Computed values

the gas-phase reaction SiCl2(CH3)2 → SiClCH3 + CH3Cl / RPBE//PBE0-D3(BJ) (remark: not checked against measurements) / reaction enthalpy at 298 K: 321.6 kJ/mol
H-terminated Si(001)-(2×1), band of the bend of GeH bonded to Ge and two Si (4 modes per cell) at the reacting site after the step H* + H* → H2(g) (with one atom from each of two neighbouring top atoms that aren't dimerised (GeH-H and GeH-H); each site atom also has an outer H), 2.4 nm² cell / r2SCAN+rVV10 (remark: not checked against measurements; this method's intensities are noisy on Si and Ge, and weak ones by twofold or more; the product may have lower forms) / infrared intensity (per cell, field normal to the surface): 0.3 km/mol
dissociation step *CHOH → *CH + *OH on the (100) facet of TiN terminated by both N and Ti / optB88-vdW//rev-vdW-DF2 (remark: the same calculation in rev-vdW-DF2 missed its lab check) / activation barrier from the adsorbed reactant: 0.27 eV
pristine RuAl (110) facet, surface Ru atom (bonded to 6 Al and 4 Ru, and to O of the adsorbate; level with the adsorbate-free surface's top heavy atom) beside intact adsorbed EtCOOH, coverage 1.00 per nm² / r2SCAN ΔSCF on r2SCAN+rVV10 geometries (remark: its lab check passed, but had no case like this) / core-level Ru 3d5/2 binding-energy shift (relative to the substrate's own line): 0.00 eV / initial-state part of the Ru 3d5/2 shift (relative to the substrate's own line): 0.14 eV / final-state (screening) part of the Ru 3d5/2 shift (relative to the substrate's own line): -0.14 eV
CHC(C)OH_ads on rhodium (211) / rev-vdW-DF2 / net Bader charge on the adsorbate: -0.41 e / work function change on adsorption (one adsorbate per 1.07 nm²): -0.15 eV / highest harmonic wavenumber of the adsorbate: 3416 cm-1
N_O in low-density a-InGaZnO$_{4}$ (5.24 g/cm³), at an O site originally bonded to Zn at 2.00 Å, In at 2.04 Å, In at 2.05 Å / DD-PBE0 (remark: a learned potential made the glass; not checked against measurements, and a related check on crystals missed; one site in one model) / transition level below conduction band (+1/-1): 1.17 eV / transition level above valence band (+1/-1): 2.50 eV
corundum (Al$_{2}$O$_{3}$), H in an interstitial position adjacent to a Mg-on-Al substitution, charge -1, spin 1/2, about C3 symmetry, nucleus: O with 3 Al at 1.82 to 1.91 Å and 1 Mg at 1.99 Å, 2.1 Å from the atom with the most spin, mean of 3 alike / HSE06 (remark: this charge is never the stable one) / principal ¹⁷O hyperfine value (smallest in size): -24.6 MHz / principal ¹⁷O hyperfine value (middle in size): -24.7 MHz / principal ¹⁷O hyperfine value (largest in size): -49.2 MHz / core-polarization part of the isotropic ¹⁷O hyperfine coupling: 6.03 MHz
Li + I system (two neutral atoms in free space), lowest electronic state found, relative to the separate atoms / scalar-relativistic CCSD(T) (remark: not checked against measurements; less sure, as one determinant describes the pair poorly) / interaction energy (0.125 Å apart): 7310.0 eV